Calculated properties

compound  symmetry  theory  net spin moment [Bohr magnetons per atom]
CaThPt$_2$Sb$_2$  No. 115  optB86b-vdW  0.00
ScAsO$_4$  No. 13  PBE  0.00
K$_4$SeBr$_2$  No. 166  r2SCAN+rVV10  0.00
Ba$_2$SrAu$_2$Pb  No. 164  PBE  0.00
Ba$_8$Hf$_3$Nb$_4$O$_{24}$  No. 164  HSE06  0.00
Y$_2$Fe$_{15}$Al$_2$  No. 166  r2SCAN  1.93
TlSnS$_2$  No. 227  r2SCAN  0.00
KCoVO$_4$  No. 9  r2SCAN+U  0.00